r²SCAN run on calcium ruthenium oxide Ca₄RuO₆ (space group R3̄c, No. 167) finished: average volume of calcium atoms by Bader partitioning = 11.7 Å3, average volume of ruthenium atoms by Bader partitioning = 10.2 Å3, average volume of oxygen atoms by Bader partitioning = 13.8 Å3
r²SCAN run on strontium copper fluoride SrCu₂F₈ (space group I4̄, No. 82) finished: copper 3d occupation number per atom = 8.8, copper 3d band centre (filled states only, valence band top at zero) = -2.11 eV, fluorine 2p occupation number per atom = 5.6, fluorine 2p band centre (filled states only, valence band top at zero) = -2.09 eV